Calculated properties

With r2SCAN molecular dynamics, we obtain for one impact of a neutral 25 eV Xe atom on reconstructed F-terminated a-SiO2 surface (0° incidence (along the normal), aimed 0.1 Å from the top Si atom, passing an F 0.8 Å above the top at 0.89 Å and an Si 0.4 Å below the top at 0.10 Å, slab temperature 0 K, depths from the uppermost host atom, positive into the slab) (remark: the total energy wasn't well conserved; one trajectory, not a mean; a learned potential made the glass) a projectile kinetic energy at 101.4 fs of 0.75 eV, a projectile kinetic energy at 184 fs of 0.04 eV, a projectile kinetic energy at 267.2 fs of 0.19 eV, a projectile kinetic energy at 392.2 fs of 0.58 eV and a projectile kinetic energy at 472.9 fs of 0.57 eV.